| crystal | method | remark | volume [A^3/atom] |
|---|---|---|---|
| gamma-nitrogen (N) | rev-vdW-DF2 | doubtful: two programs disagree under rev-vdW-DF2 | 21 |